Simulation summary

DFT-PBE gives monoclinic TaNb$_3$As$_2$P$_2$ in Cm (-0.8% uniaxial strain along [010]) a lowest zone-centre optic mode frequency (negative when imaginary) of 125.7 cm⁻¹.
SevenNet-0+D3(BJ) (machine-learned potential) gives InGaSeTe in R3m (-1% biaxial strain in the (0001) plane) a lowest zone-centre optic mode frequency (negative when imaginary) of 26.74 cm⁻¹.
DFT-PBEsol predicts that hexagonal scandium gallium aluminum oxide Sc$_2$GaAlO$_6$ in P-6m2 has a lowest zone-centre optic mode frequency (negative when imaginary) of 125.4 cm⁻¹, an average ε$_∞$ of 4.297, a directionally averaged long-wavelength refractive index of 2.073 and a birefringence n$_∥$ − n$_⊥$ relative to the optic axis of -0.066.
DFT-PBEsol predicts that trigonal GeSi$_3$ in P3m1 has a lowest zone-centre optic mode frequency (negative when imaginary) of 82.85 cm⁻¹.
PET-OMat-S (machine-learned potential) predicts that ZrO2 in P42/nmc has a lowest zone-centre optic mode frequency (negative when imaginary) of 92.17 cm⁻¹.
DFT-r2SCAN predicts that NaCl-type cadmium sulfide (+3% biaxial strain in the (001) plane) has a lowest zone-centre optic mode frequency (negative when imaginary) of 65.82 cm⁻¹.
DFT-r2SCAN gives tetragonal zirconium titanate in I-4m2 (+1% biaxial strain in the (001) plane) a lowest zone-centre optic mode frequency (negative when imaginary) of -190.6 cm⁻¹, an average ε$_∞$ of 5.099, a directionally averaged long-wavelength refractive index of 2.258 and a birefringence n$_∥$ − n$_⊥$ relative to the optic axis of -0.122. When ZrTiO4 (Pbcn) is measured, the refractive index is 2.2 (film, at 500 nm).
PET-MAD-S 1.6 (machine-learned potential) predicts that orthorhombic cadmium zinc oxide CdZn$_2$O$_3$ in Imm2 (-1.5% biaxial strain in the (001) plane) has a lowest zone-centre optic mode frequency (negative when imaginary) of 73.36 cm⁻¹.